Simulation summary

tetragonal zinc tetracyanonickelate (I-4m2, no. 119) by r2SCAN => theoretical density 2.17 g/cm^3, ΔE vs. competing phases 260 meV atom⁻¹, cohesive energy of the solid 5.39 eV/atom
orthorhombic SrZnAs2 (Imm2, no. 44) by r2SCAN+rVV10 => theoretical density 5.54 g/cm^3, ΔE vs. competing phases 15 meV atom⁻¹, cohesive energy of the solid 3.28 eV/atom, density of states at the Fermi level 0.03 per eV per atom
rhombohedral SrSn2P2 (R-3m, no. 166) by r2SCAN => theoretical density 4.91 g/cm^3, ΔE vs. competing phases -21 meV atom⁻¹, cohesive energy of the solid 3.62 eV/atom, density of states at the Fermi level 0.02 per eV per atom
tetragonal Na2BaP2 (I4/mmm, no. 139) by r2SCAN+rVV10 => theoretical density 3.34 g/cm^3, cohesive energy of the solid 3.10 eV/atom
orthorhombic ScSe2S (Cmcm, no. 63) by vdW-DF3-opt2 => theoretical density 4.89 g/cm^3, ΔE vs. competing phases 47 meV atom⁻¹, density of states at the Fermi level 0.15 per eV per atom
rhombohedral AgCd(NO2)3 (R3, no. 146) by r2SCAN => theoretical density 2.74 g/cm^3, cohesive energy of the solid 3.52 eV/atom
trigonal BaGaSnH (P3m1, no. 156) by r2SCAN+rVV10 => theoretical density 5.70 g/cm^3, ΔE vs. competing phases -16 meV atom⁻¹, cohesive energy of the solid 3.41 eV/atom
tetragonal Ca2CoH4 (I4/mmm, no. 139) by r2SCAN => theoretical density 2.70 g/cm^3, cohesive energy of the solid 3.06 eV/atom, density of states at the Fermi level 0.122 per eV per atom
tetragonal SrGa2Al6 (P4/mmm, no. 123) by r2SCAN+rVV10 => theoretical density 3.85 g/cm^3, cohesive energy of the solid 3.56 eV/atom, density of states at the Fermi level 0.36 per eV per atom
rhombohedral LiCuTeBr6 (R3, no. 146) by r2SCAN+D4 => theoretical density 4.40 g/cm^3
monoclinic AgBi(IO3)4 (Cc, no. 9) by rev-vdW-DF2 => theoretical density 6.00 g/cm^3
alpha-Zr (P63/mmc) by r2SCAN => theoretical density 6.45 g/cm^3, cohesive energy of the solid 5.68 eV/atom, density of states at the Fermi level 0.764 per eV per atom [expt.: density = 6.49 g/cm³ (hcp, 298 K), cohesive energy = 611 kJ/mol (298 K)]